First-principles data

BaCa2MgSi2O8 (space group P-3), Si vacancy / r2SCAN with HSE06 band edges / number of unpaired electrons per defect of charge +3 1 / number of unpaired electrons per defect of charge +2 0.00 / number of unpaired electrons per defect of charge +1 1 / number of unpaired electrons per defect of charge 0 0.00 / number of unpaired electrons per defect of charge -1 1 / number of unpaired electrons per defect of charge -3 1
Ca₃Ge₄ (space group P6₃/m), germanium vacancy, 12i site at (0.09, 0.35, 0.1), under the growth conditions most favorable for the defect / r2SCAN with HSE06 band edges (remark: further charges may be stable) / ΔHf (EF = E_VBM + Eg/2) 1.17 eV
In3TeBr7 (space group Cm) / r2SCAN+rVV10 / monolayer strain on release from the crystal 0.0 % / interlayer spacing in the crystal 6.37 Å / distance of closest approach between atoms of different layers 3.76 Å
AlVO4 (space group P-1), Er on V's site, site 2i at 0.2 0.1 0.84 / HSE06 (remark: 4f levels left out) / (1−/2−) CTL above the VBM 2.67 eV / (1−/2−) CTL below the CBM 2.04 eV
ordered In₀.₂₅Ga₀.₇₅As (space group P-43m), gallium vacancy / r2SCAN+rVV10 with HSE06 band edges / PL FWHM (300 K, electron capture, initial charge -1) 0.22 eV
ZrN (space group Fm-3m), Ga migration by the vacancy mechanism, rock-salt, on Zr's site, paired with a vacancy of Zr / r²SCAN (remark: The lowest form has the vacancy as far from the guest as the definition allows, so they may repel, and be kept together only by the definition) / 3D migration barrier 3.35 eV / max. ETS over solute jumps 0.87 eV
Ga₂Ge₂O₇ (space group P2₁/c), (001) surface plane, outermost layer half a layer of O, subsurface O, from the bulk band edges / HSE06 / electron affinity χ 5.35 eV
RuAsTe (space group P2₁/c), arsenic vacancy / r2SCAN with HSE06 band edges (remark: further charges may be stable) / (1+/0) CTL above the VBM 0.39 eV / (1+/0) CTL below the CBM 1.25 eV / (0/1−) CTL above the VBM 0.74 eV / (0/1−) CTL below the CBM 0.89 eV
BaPr₂ZnO₅ (space group I4/mcm), (102) surface plane, outermost layer Pr, subsurface O / r²SCAN / surface relaxation Δz of the outer Pr atoms (relative to the slab center, outward positive) -0.16 Å
Cs₂Te₂ (space group Pbam), fluorine on the tellurium site / r2SCAN+rVV10 with HSE06 band edges / number of unpaired electrons per defect of charge +1 0.00 / number of unpaired electrons per defect of charge 0 1 / number of unpaired electrons per defect of charge -1 0.00
Ag2BiSbSe4 (space group Imma), Co on Sb's site / r2SCAN with HSE06 band edges (remark: further charges may be stable) / number of unpaired electrons per defect of charge -1 3
Cs₂KTbCl₆ (space group Fm-3m), (100) surface plane, outermost layer half a layer of Cs, subsurface Cl / r2SCAN+rVV10 / surface relaxation Δz of the outer Cs atoms (relative to the slab center, outward positive) -0.75 Å
LaSb₃Te₆ (space group P2₁/m), lanthanum self-interstitial, Δμ at the growth limit of lowest defect ΔHf / r2SCAN+rVV10 with HSE06 band edges (remark: further charges may be stable) / ΔHf (EF = E_VBM + Eg/2) 1.84 eV
MgGa₂SnN₄ (space group I-42m), (101) surface plane, outermost layer half a layer of Mg, subsurface N, from the bulk band edges / HSE06 / electron affinity χ 3.58 eV
SrCuSb (space group P6₃/mmc), (0001) surface plane, outermost layer half a layer of Sr, subsurface CuSb / r2SCAN+rVV10 / surface formation energy 1.08 J/m^2
Ca₃SbBO₃ (space group P6₃/mmc), beryllium on the boron site / r2SCAN with HSE06 band edges (remark: further charges may be stable) / PL FWHM (300 K, electron capture, initial charge 0) 0.35 eV